We ran LDA on the (101) surface of Au4Cu (space group I4/mmm) (5.7 Å film) and found that its WF is 5.45 eV.
We ran r2SCAN+D3(BJ)-ATM on a Ge dopant on a Ga site (site 2 of 6) in a sheet of Ga₆Te₅Se (1 in 18) (remark: doubtful) and found that its WF is 4.21 eV.
We ran rMS-RPBEl on a (112̄0) slab of rhombohedral AgSb₃ (space group R3̄m, #166) (12.6 Å film) and found that its WF is 4.29 eV.
We ran r2SCAN on a (311) slab of L12 VRh₃ (5.7 Å film) and found that its WF is 4.40 eV.
We ran HISS on a (311) slab of L12 PdCu₃ (6.6 Å film) and found that its WF is 4.57 eV.
When the (110) surface of Zr5In3 (space group Fmmm) (10.2 Å film) is calculated with HSE12, the WF is 4.15 eV.
We ran PBEsol on a (001) slab of orthorhombic Sc₂SbSe (space group Pnma, #62) (20.2 Å film) and found that its WF is 2.34 eV.
We ran EV93 on a (101) slab of tetragonal CaMg₂Cu₄ (space group I4/mcm, #140) (11.1 Å film) and found that its WF is 3.23 eV.
We ran r2SCAN on a (112̄0) slab of trigonal NiSnSb₂ (space group P3m1, #156) (4.1 Å film) and found that its WF is 4.66 eV.
When a (111) thin film of Ir₆Al₂B (about 9 Å thick (on the ordered crystal's own axes), with In for the outermost Al) is calculated with r2SCAN, the WF is 5.06 eV.
We ran MS-PBEl on a (010) film of Pt5In (about 8 Å thick ({110} on the underlying cubic axes), with Au for the outermost Pt) and found that its WF is 4.99 eV.
When the (010) surface of TaV2N (space group C2/m) (8.7 Å film) is calculated with TM, the WF is 4.44 eV.
When the (110) surface of MgAu7Al2 (space group I4/mmm) (8.5 Å film) is calculated with HSE06, the WF is 4.57 eV.
We ran r2SCAN on a (101) slab of tetragonal Ta₃WMn₂ (space group P4/mmm, #123) (11.7 Å film) and found that its WF is 4.04 eV.
When a (100) slab of orthorhombic Ba₃MgGe₂ (space group Ibam, #72) (11.5 Å film) is calculated with LDA, the WF is 2.89 eV.
When the (11-20) surface of Nb2CN (space group P63/mmc) (4.7 Å film) is calculated with HSE06, the WF is 3.80 eV.
When the (010) surface of SrN (space group C2/m) (9.3 Å film) is calculated with optB88-vdW, the WF is 1.28 eV.
We ran HSE06 on the (110) surface of TaMn2Ge (space group Fm-3m) (6.2 Å film) and found that its WF is 4.44 eV.
We ran optPBE-vdW on the (100) surface of Nb5W2 (space group I4/mmm) (8.0 Å film) and found that its WF is 4.01 eV.
When the (100) surface of Ag3Te (space group I4/mmm) (10.7 Å film) is calculated with HSE06, the WF is 4.28 eV.
When the neutral Se vacancy (next to 1 Ta and 2 W) in a sheet of TaWS₂Se₂ (36-atom cell) is calculated with r2SCAN+SOC (remark: doubtful), the WF is 5.64 eV.
When a (001) slab of tetragonal RuAl₂ (space group I4/mmm, #139) (4.2 Å film) is calculated with r2SCAN (remark: doubtful), the WF is 3.47 eV.
When a (112̄0) slab of rhombohedral YSc₂Pd₄Zn (space group R3̄m, #166) (9.1 Å film) is calculated with PBEsol, the WF is 3.63 eV.
We ran PBEsol on a (010) film of Pt5Ni (about 12 Å thick, with Pd for the outermost Pt) and found that its WF is 5.14 eV.